First-principles data

A neutral Ge-on-Sr antisite in SrGeN2 (space group I-42d) (32-atom cell) was studied in RS-DDH, where its calculated maximum gap around the Fermi energy equals 2.784 eV and its calculated occupied-unoccupied gap equals 2.784 eV.
CoPt₂(001) (space group I4₁/amd, no. 141) (11.4 Å thick film) was studied in hybrid DFT (HSE06), where its magnetization M equals 0.95 μB/atom.
The (110) surface of HfFeIrGa (space group F-43m) (4.3 Å film) was studied in HSE03, where its calculated bandgap energy equals 0.00 eV.
Ca₂MgZnN (space group P4/mmm, no. 123) was studied in DFT (PBEsol), where its mean density of states in a window of roughly ±0.4 eV centred on E_F equals 0.581 states/eV per atom, its Hill-averaged shear modulus G_H equals 38.22 GPa, its isotropic Young's modulus in the Voigt–Reuss–Hill (VRH) scheme equals 93.64 GPa, its ω_max(Γ) of the simulation cell equals 527.9 cm^-1, its Poisson's ratio (Voigt–Reuss–Hill average) equals 0.225 and its longitudinal sound speed in the polycrystalline material equals 5.936 km s⁻¹.